Computed values

We ran rev-vdW-DF2 on the band of the O-H stretch of hydrogen-bonded OH bonded to Hf and Si (the higher in wavenumber of 2 such; one mode per cell) at the reacting site after the step O-H* + HfCl4 → O-HfCl3* + HCl on hydroxylated α-quartz SiO$_2$(10$\bar{1}$0) with 7.6 vicinal Si–OH per nm² (1.3 nm² per periodic cell) (remark: such values missed their lab check in r2SCAN+rVV10; the product may have lower forms) and found that its band position (harmonic approximation) is 3456 cm⁻¹.
We ran B3LYP-D4/C-PCM on the first intermediate in the aqueous cleavage of the Si-N bond of Si(NH2)2(OH)-NH2 (a cluster model of silicon nitride) by HF with H3PO4 (3 further explicit waters, etchant at 1 mol/L, its parts already together, associative path; at this point: adduct) and found that its Si–N_LG distance (LG: leaving group) is 1.713 Å, its Si–F bond distance (new bond) is 1.758 Å and its angle of the new bond relative to the bond to the leaving group is 91 degrees.
When a gallium monovacancy adjacent to a substitutional indium impurity at the gallium site in β-gallium sesquioxide (space group C2/m) (charge -2, spin 1/2, on the Ga site with 4 O at a mean 1.84 Å and the Ga site with 6 O at a mean 2.00 Å, about Cs symmetry, nucleus: O with 2 Ga at 1.97 to 1.98 Å, with the most spin) is calculated with r2SCAN on HSE06 geometries, the ¹⁷O quadrupole coupling constant is -13.8 MHz and the site spin magnetisation (Voronoi-cell integration) is 0.886 electrons.
We ran r2SCAN on a substitutional scandium impurity at the hafnium site adjacent to a substitutional magnesium impurity at the hafnium site in polar orthorhombic hafnium(IV) oxide (space group Pca2$_1$) (most stable geometry for each charge state) (remark: the pair may not be bound; not checked against measurements) and found that its lowest of the three principal elastic dipole components, charge -3, Fermi level pinned to the VBM (positive = lattice dilation) is 0.4 eV, its intermediate principal value of the elastic dipole tensor (positive = expansive) for charge state -3, Fermi level at the VBM is 8.4 eV and its highest elastic dipole principal value for the defect with charge -3, Fermi level at the top of the valence band (expansion positive) is 10.1 eV.
When single-layer WS$_2$ on top of polar single-layer α-In$_2$Se$_3$ ((√7×√7)R19° on (2×2) supercells, strain on the polar layer, polarization reversed from away from WS$_2$ to toward WS$_2$) is calculated with r2SCAN+rVV10 (remark: not checked against measurements), the energy difference per unit area (final minus initial) is 0.97 meV/Å^2, the change in the vacuum-to-vacuum electrostatic potential difference, Δ(φ$_{above}$ − φ$_{below}$) is 2.371 V, the CBO change (WS$_2$ minus polar layer) is -1.067 eV and the change in the atom-averaged electrostatic potential difference V(WS$_2$) − V(polar layer) is 1.118 V.
When solid Pb(C12H20P)2 (C12H20P has SMILES CC(C)(C)c1ccc(C(C)(C)C)[p-]1) (molecular crystal in P21/c with Z = 8 in the primitive cell, ordered approximant of a disordered structure) is calculated with r2SCAN+rVV10//rev-vdW-DF2 (remark: the same calculation in rev-vdW-DF2 missed its lab check on differences between like compounds), the electronic energy change on sublimation (no vibrational terms) is 143.3 kJ/mol and the sublimation enthalpy at 298 K, estimated as the static lattice energy magnitude minus 2RT is 138.3 kJ/mol.
We ran r2SCAN + T-matrix and Boltzmann transport on C on Se's site in zinc-blende ZnSe (space group F-43m) (charge -2, no free-carrier scattering, 1e20 defects/cm³) (remark: this method missed its lab check on dopants that give free carriers; the defect's scattering is probably a little low) and found that its κ$_L$ (300 K, defect IFC perturbation only) is 14.1 W/mK.
When H_i close to the Ge(001)–HfO$_2$ boundary (d = 7.0 Å into Ge from interface 1, upper HfO$_2$/Ge(001) face, 2-fold Ge coordination for q = +1, 1-fold for q = -1) is calculated with r2SCAN (remark: one site in one model; the same calculation in HSE06 missed its lab check), the thermodynamic transition level ε(+1/-1) relative to the Ge valence band maximum is 0.17 eV.
We ran HSE06 on N on B's site in h-BN (space group P63/mmc) (net spin 1 μB at charge +1 and 0 μB at charge 0) (remark: such values missed their lab check) and found that its 0 K emission peak width (FWHM) for capture of a VBM hole by the 0 charge state is 0.65 eV.
When Cd impurity in Nb$_2$N (niobium subnitride) (space group P$\bar{3}$1m) (chemical-potential range limited by precipitation of the pure elements or by vacancies forming spontaneously, without other compounds as competing phases) is calculated with RPBE on r2SCAN geometries (remark: not checked against measurements), the activation energy for interstitial diffusion at equilibrium under Nb-rich conditions, referenced to the most stable site is 5.74 eV and the activation energy for interstitial diffusion at equilibrium under N-rich conditions, referenced to the most stable site is 6.96 eV.
When an O atom (bonded to 4 Zn; 3.41 Å from the defect) at interstitial H (charge -1; as a hydroxyl; nearest metals Zn at 2.4 Å, Zn at 2.5 Å, Zn at 2.6 Å, Zn at 2.8 Å and In at 3.3 Å) in amorphous indium-zinc oxide (1:1 In:Zn) is calculated with LAK on r2SCAN geometries (remark: such values missed their lab check; a learned potential made the glass; it may ionize in a larger cell; metals trap two of the electrons, and in HSE06 such forms are almost never as stable as charge +1), the oxygen-17 quadrupolar coupling C_Q is 1.94 MHz.
We ran r2SCAN on Y at an Ta site in a-TaC (mean value over the sites sampled) (remark: not checked against measurements; a learned potential made the glass; some hops end in hardly any well; sites were chosen for an easy hop of the host's atom) and found that its E$_m$ into a neighbouring V_Ta is 0.49 eV.
When (La, Mo):ZrO$_2$, antipolar orthorhombic Pbca, La/(all cations) = 6.25%, Mo/(all cations) = 3.12% (unstressed, disorder represented by a single Zr$_{29}$La$_2$MoO$_{64}$ quasirandom cell) is calculated with r2SCAN+rVV10, the ECN(O) is 3.3 and the d$_{mean}$(O), bond length is 2.144 Å.
We ran RPBE//r2SCAN+rVV10 on the etch step CH2F2(g) → CH2F (on 1 Ni and 1 O) + F (on 1 Ni) (CH2F2 breaking its C-F bond) on clean NiO(100) surface (1.38 nm² slab cell) (remark: not checked against measurements; a lower path may exist; no Hubbard U) and found that its E$_a$ from the adsorbed state is 2.13 eV, its transition-state energy relative to the separated reactants is 2.40 eV, its reverse activation energy is 1.96 eV and its overall barrier (largest rise from any state to a later one) is 2.40 eV.
We ran PBEsol on HSE06 geometries on Nb on Zr's site next to interstitial F in monoclinic ZrO2 (space group P21/c) (charge -2, spin 1, about C1 symmetry, nucleus: Nb with 7 O at 2.07 to 2.35 Å, part of the defect and with the most spin) (remark: transition-metal guests' couplings missed their lab check; much of the isotropic part may be the PAW potential's error; the PAW potential put a test molecule's isotropic part far off; the orbital term is left out, and may be large) and found that its ⁹³Nb isotropic hyperfine coupling constant is -115 MHz.
We ran optB86b-vdW on r2SCAN geometries on vacancy-mediated magnesium diffusion in PtAl$_2$ (platinum dialuminide) (space group Fm$\bar{3}$m) (on the Al sublattice, in a pair with one Al vacancy) (remark: the same calculation in r2SCAN missed its lab check) and found that its extrinsic diffusion activation energy (fixed vacancy concentration) is 0.82 eV.
We ran LAK on r2SCAN geometries on a Zn atom (bonded to 4 O; to 5 O without the defect; 2.08 Å from the defect) at an O vacancy (charge 0; the missing O was bonded to 1 In, 1 Ga and 2 Zn; nearest metals In at 1.6 Å, Ga at 1.9 Å, Zn at 2.1 Å, Zn at 2.1 Å and Zn at 3.5 Å) in amorphous In-Ga-Zn-O (In:Ga:Zn = 1:3:6) (remark: such values missed their lab check; a learned potential made the glass) and found that its ⁶⁷Zn quadrupole coupling constant (C_Q) is -17.9 MHz.
We ran HSE06 on a substitutional scandium impurity at the aluminum site adjacent to a substitutional lithium impurity at the aluminum site in w-aluminium nitride (charge 0, spin 1, about Cs symmetry, nucleus: Al with 4 N at 1.87 to 1.89 Å, 1.89 Å from the atom with the most spin, mean of 2 alike) and found that its ²⁷Al nuclear quadrupole coupling constant (NQCC) is 3.64 MHz, its η$_{EFG}$ is 0.65, its site spin magnetisation (Voronoi-cell integration) is -0.002 electrons, its N$_s$↑ − N$_s$↓ in the atom's PAW sphere is -0.003 electrons, its integrated p spin density inside the atomic PAW sphere is -0.005 electrons and its d-orbital spin population in the atom's PAW sphere is 0.004 electrons.
When a substitutional aluminum impurity at the silicon site adjacent to a substitutional aluminum impurity at the silicon site in zircon (ZrSiO$_4$) (charge -1, spin 1/2, about Cs symmetry, nucleus: Zr with 8 O at 2.11 to 2.34 Å, 2.34 Å from the atom with the most spin) is calculated with HSE06 (remark: this charge is never the stable one; the isotropic part is numerically unsure by about 3 MHz; the isotropic part lacks core polarization), the isotropic ⁹¹Zr HFCC is 6.75 MHz.
When a substitutional chlorine impurity at the carbon site adjacent to a substitutional boron impurity at the carbon site in 4H-carborundum (4H polytype, charge -1, spin 1/2, on the hexagonal site of C and the quasi-cubic site of C, about C1 symmetry, nucleus: Si with 4 C at 1.88 to 1.90 Å and 1 Si at 2.65 Å, 2.65 Å from the atom with the most spin) is calculated with r2SCAN on HSE06 geometries (remark: rough, as it's sensitive to the k-mesh; the isotropic part lacks core polarization), the ²⁹Si isotropic hyperfine coupling constant is -25.7 MHz and the silicon-29 dipolar hyperfine coupling constant (A∥ − A$_{iso}$)/2 is -0.99 MHz.
When an ordered monolayer of the carboxylic acid C7HF5O2 (R-COOH → RCOO* + ½ H2, R = pentafluorophenyl) on bare NiAl(110) (3.46 molecules per nm², 2 per cell) is calculated with rev-vdW-DF2 (remark: this kind of calculation missed its lab check; such changes were mostly too negative), the coating-induced work function change is -0.30 eV.
When SiH$_2$Cl$_2$/CoSi$_2$(111) (Si-terminated) with 4.0 Cp/nm² preadsorbed (slab cell with a surface area of 1.49 nm²) is calculated with rev-vdW-DF2 (remark: the layer has a lower arrangement that the search missed), the r$_{max}$(Cl–Si), adsorbate-internal bonds is 2.07 Å and the internal Si-H bond length of the adsorbate is 1.48 Å.
We ran r2SCAN molecular dynamics on the recoil ejection of SiBr from the surface of Si(100)(2×1) with H–Si–Si–H dimers after replacement of H by Br to a coverage of 1.7 × 10¹⁴ atoms/cm² (kick along the outward normal to the group SiBr as a whole, which has 3 Si-Si bonds to the surface and whose Si lies 2.08 Å below the highest atom, 1.18 nm² cell at 0 K, one trajectory after a recoil of 19.06 eV, the departing fragment being the kicked atoms with any ligands that hung on them, less any that have broken away) and found that its KE_⊥ of the departing fragment at 9.02 fs is 18.09 eV, its KE_⊥ of the departing fragment at 18.4 fs is 15.97 eV, its KE_⊥ of the departing fragment at 28.02 fs is 13.76 eV, its KE_⊥ of the departing fragment at 37.97 fs is 12.39 eV, its KE_⊥ of the departing fragment at 50.03 fs is 11.19 eV and its KE_⊥ of the departing fragment at 60.82 fs is 10.35 eV.
When the reaction Ru(Me-amd)2(CO)* → Ru(Me-amd)(CO)* + Me-amd* on Al/Ru-terminated RuAl(110) (Me-amd: N,N'-dimethylacetamidinate) is calculated with harmonic transition-state theory on r2SCAN+rVV10//rev-vdW-DF2 (remark: the same calculation in rev-vdW-DF2 missed its lab check on barriers; the slab's lower magnetic state isn't used), the log10 k$_f$(200 °C) in s⁻¹ is 6.8, the log10 k$_f$(300 °C) in s⁻¹ is 8.2, the log10 k$_f$(400 °C) in s⁻¹ is 9.1 and the common logarithm of the rate constant of the back reaction in s⁻¹ per site, at 300 °C and unit coverages is 5.1.